| Compound | Symmetry | Method | Remark | Excess enthalpy over a mechanical mixture of Pmm2 PbCd3Se2Te2 and Pmm2 PbCd3Se2S2 [meV atom⁻¹] |
|---|---|---|---|---|
| ordered PbCd3Se2Te1.5S0.5 | No. 42 | DFT (PBEsol) | doubtful: the cell and its end members may not have kept one structure | -3.747 |
| ordered PbCd3Se2Te0.5S1.5 | No. 42 | HSE06 hybrid DFT | doubtful: the cell and its end members may not have kept one structure | 1.800 |